Q: What does DFT-r2SCAN give for I on P's site in zinc-blende GaP (space group F-43m)?
A: The minimum I–Ga interatomic distance in charge state +1 is 2.75 Å, the magnitude of the I displacement from its lattice site for defect charge +1 is 0.18 Å, the minimum I–Ga interatomic distance in charge state 0 is 2.75 Å and the magnitude of the I displacement from its lattice site for defect charge 0 is 0.29 Å.